When Cs2TeI6 (Fm-3m) is measured, the optical gap is 1.59 eV (approximate, UV-visible diffuse reflectance).
Task: estimate the HSEsol result for Cs2TeI6 (space group Fm-3m).
Answer: theoretical band gap 1.80 eV